First-principles data

Q: What does HSE06 give for InGa2Sb3 in C222?
A: The calculated direct band gap is 0.420 eV and the reciprocal of the direction-averaged inverse hole effective mass is 0.063 m0.

Task: estimate the HSE06 result for CaMg2SbAs in P3m1.
Answer: calculated direct band gap 1.672 eV